First-principles data

LAK on r2SCAN geometries gives an O atom (bonded to 1 In, 1 Ga and 1 Zn; 3.11 Å from the defect) at an O vacancy (charge 0; the missing O was bonded to 2 Ga and 2 Zn; nearest metals Ga at 1.5 Å, Ga at 1.6 Å, Zn at 2.5 Å, Zn at 3.3 Å and Zn at 3.6 Å) in amorphous InGaZnO4 of low density (5.24 g/cm³) (remark: such values missed their lab check; a learned potential made the glass) a C_Q(¹⁷O) of -5.27 MHz.
LAK on r2SCAN geometries gives an O atom (bonded to 2 In and 2 Zn; 3.88 Å from the defect) at interstitial H (charge +1; as a hydroxyl; nearest metals Zn at 2.4 Å, In at 2.7 Å, Ga at 2.8 Å, In at 2.8 Å and Zn at 3.0 Å) in amorphous In-Ga-Zn oxide (In:Ga:Zn = 5:1:3) (remark: such values missed their lab check; a learned potential made the glass) a C_Q(¹⁷O) of 2.03 MHz.
r2SCAN predicts that an O atom (bonded to 3 Ga; 2.37 Å from the defect) at an O vacancy holding two H (charge 0; as two H on metals; the missing O was bonded to 4 Ga; nearest metals Ga at 1.8 Å, Ga at 2.1 Å, Ga at 2.2 Å, Ga at 2.3 Å and Ga at 3.2 Å) in amorphous Ga2O3 (remark: such values missed their lab check; a learned potential made the glass) has a C_Q(¹⁷O) of 4.52 MHz and an electric-field-gradient (EFG) asymmetry η of 0.43.
LAK on r2SCAN geometries gives an O atom (bonded to 3 In and 1 Zn; to 4 In without the defect; 1.55 Å from the defect) at an O vacancy (charge +2; the missing O was bonded to 3 In and 1 Zn; nearest metals Zn at 2.1 Å, In at 2.2 Å, In at 2.5 Å, In at 2.7 Å and Zn at 3.4 Å) in non-crystalline In-Zn oxide of metal composition In:Zn = 1:1 (remark: such values missed their lab check; a learned potential made the glass) a C_Q(¹⁷O) of -1.99 MHz.
r2SCAN predicts that an O atom (bonded to 2 In, 1 Ga and 1 Zn; 3.16 Å from the defect) at interstitial H (charge -1; as H on metal; nearest metals In at 1.7 Å, Zn at 1.9 Å, Ga at 2.3 Å, Ga at 2.9 Å and In at 3.3 Å) in amorphous In-Ga-Zn oxide (In:Ga:Zn = 1:3:2) (remark: such values missed their lab check; a learned potential made the glass; usually not the lowest form at this charge) has a C_Q(¹⁷O) of 1.75 MHz and an electric-field-gradient (EFG) asymmetry η of 0.65.
LAK on r2SCAN geometries gives an O atom (bonded to 2 Ga and 1 Zn; 3.07 Å from the defect) at an O vacancy holding two H (charge +2; as one H on metal and a hydroxyl; the missing O was bonded to 1 In, 1 Ga and 2 Zn; nearest metals Zn at 1.8 Å, Zn at 2.0 Å, Ga at 2.2 Å, In at 2.9 Å and Zn at 3.3 Å) in amorphous indium gallium zinc oxide with an atomic ratio of In:Ga:Zn = 2:1:2 (remark: such values missed their lab check; a learned potential made the glass) a C_Q(¹⁷O) of 5.05 MHz.
HSE06 on r2SCAN geometries gives an O atom (bonded to 2 In and 2 Zn; 3.09 Å from the defect) at an O vacancy holding one H (charge -1; as H on metal; the missing O was bonded to 1 In and 2 Zn; nearest metals Zn at 1.9 Å, Zn at 1.9 Å, In at 2.5 Å, Zn at 3.0 Å and Ga at 3.1 Å) in amorphous indium gallium zinc oxide with an atomic ratio of In:Ga:Zn = 1:1:4 (remark: such values missed their lab check; a learned potential made the glass; metals trap two of the electrons, and in HSE06 such forms are almost never as stable as charge +1; includes a lasting rearrangement of the glass) a C_Q(¹⁷O) of 2.32 MHz.